DFT results

| compound | space group | system | method | remark | result |
|---|---|---|---|---|---|
| perovskite KMgF3 | Pm-3m | interstitial H | r2SCAN with HSE06 band edges | - | no. of unpaired e⁻ (charge +1) 0.00; no. of unpaired e⁻ (charge 0) 1; no. of unpaired e⁻ (charge -1) 0.00 |
| InSbSe | Pm | Sb vacancy, site 1a at 0.2 0 0.39 | r2SCAN+rVV10 with HSE06 band edges | - | no. of unpaired e⁻ (charge 0) 1; no. of unpaired e⁻ (charge -1) 0.00 |
| ordered In0.25Al0.75Sb | P-43m | Al interstitial (Al_i) | r2SCAN+rVV10 with HSE06 band edges | further charges may be stable | no. of unpaired e⁻ (charge +3) 0.00; no. of unpaired e⁻ (charge +2) 1; no. of unpaired e⁻ (charge +1) 0.00 |
| HfSnS3 | Pnma | Nb substituting for Hf (NbHf) | r2SCAN+rVV10 with HSE06 band edges | - | no. of unpaired e⁻ (charge +1) 0.00; no. of unpaired e⁻ (charge 0) 1; no. of unpaired e⁻ (charge -1) 2; no. of unpaired e⁻ (charge -2) 3 |
| K2UO4 | I4/mmm | K monovacancy (VK) | r2SCAN with HSE06 band edges | - | no. of unpaired e⁻ (charge +1) 0.00; no. of unpaired e⁻ (charge 0) 1; no. of unpaired e⁻ (charge -1) 0.00 |
| ScWN3 | P2_1/m | W interstitial (W_i) | r2SCAN with HSE06 band edges | further charges may be stable | no. of unpaired e⁻ (charge +6) 0.00; no. of unpaired e⁻ (charge +5) 1; no. of unpaired e⁻ (charge +4) 0.00; no. of unpaired e⁻ (charge +3) 1; no. of unpaired e⁻ (charge +2) 0.00 |
| B2O3-II | - | C substituting for O (CO), site 8b at 0.21 0.13 0.35 | r2SCAN with HSE06 band edges | further charges may be stable | no. of unpaired e⁻ (charge +4) 0.00; no. of unpaired e⁻ (charge 0) 0.00; no. of unpaired e⁻ (charge -1) 1; no. of unpaired e⁻ (charge -2) 0.00 |
| La6MoO12 | R-3 | Zr substituting for La (ZrLa) | r2SCAN with HSE06 band edges | further charges may be stable | no. of unpaired e⁻ (charge +1) 0.00; no. of unpaired e⁻ (charge 0) 1 |
| KCa4(BO3)3 | Ama2 | La substituting for Ca (LaCa), site 4a at 0 0 0.47 | r2SCAN with HSE06 band edges | further charges may be stable | no. of unpaired e⁻ (charge +1) 0.00; no. of unpaired e⁻ (charge 0) 1 |
| Hf3O3N2 | Cm | Nb on Hf's site, site 2a at 0.05 0 0.68 | r2SCAN with HSE06 band edges | - | no. of unpaired e⁻ (charge +1) 0.00; no. of unpaired e⁻ (charge 0) 1; no. of unpaired e⁻ (charge -1) 2; no. of unpaired e⁻ (charge -3) 0.00 |
| Sr3AlSb3 | Cmce | Co substituting for Al (CoAl) | r2SCAN+rVV10 with HSE06 band edges | - | no. of unpaired e⁻ (charge +1) 3; no. of unpaired e⁻ (charge 0) 4; no. of unpaired e⁻ (charge -1) 3 |
| Cs3Pr2PmS6 | C2/m | S monovacancy (VS), site 4i at 0.23 0 0.69 | r2SCAN+rVV10 with HSE06 band edges | further charges may be stable | no. of unpaired e⁻ (charge +2) 0.00; no. of unpaired e⁻ (charge +1) 1 |
| PbZrO4 | I4_1/a | Pb monovacancy (VPb) | r2SCAN with HSE06 band edges | - | no. of unpaired e⁻ (charge +4) 0.00; no. of unpaired e⁻ (charge +2) 0.00; no. of unpaired e⁻ (charge +1) 1; no. of unpaired e⁻ (charge 0) 0.00; no. of unpaired e⁻ (charge -1) 1; no. of unpaired e⁻ (charge -2) 0.00 |
| HgZnSe2 | I-42d | Se on Zn's site | r2SCAN+rVV10 with HSE06 band edges | further charges may be stable | no. of unpaired e⁻ (charge +2) 0.00; no. of unpaired e⁻ (charge +1) 1; no. of unpaired e⁻ (charge 0) 0.00 |
| β-TeO3 | - | Sb substituting for Te (SbTe) | r2SCAN with HSE06 band edges | further charges may be stable | no. of unpaired e⁻ (charge 0) 1; no. of unpaired e⁻ (charge -1) 0.00 |
| Ba4Nb2O9 | P6_3/m | Cl substituting for O (ClO), site 12i at 0.11 0.36 0.61 | r2SCAN with HSE06 band edges | - | no. of unpaired e⁻ (charge +1) 0.00; no. of unpaired e⁻ (charge 0) 1; no. of unpaired e⁻ (charge -1) 0.00 |